Simulation summary

## hydroxylated α-cristobalite SiO2(101) (single silanols, 4.9 OH/nm²), surface O atom (bonded to Si, and to Ga of the adsorbate; accepting an H bond from O; 0.1 Å below the adsorbate-free surface's top heavy atom) beside reacted Ga(NEt2)3 (turned into C12H31GaN3 (with H from the slab, on O)), coverage 0.61 per nm²
PBEsol ΔSCF on r2SCAN+rVV10 geometries results
remark: its lab check passed, but had no case like this; other products may be lower
binding energy E_b of the oxygen 1s level with respect to the vacuum level of the surface without adsorbates (calibrated to one measured line): 536.69 eV
ΔBE(O 1s) vs. the substrate peak: -1.26 eV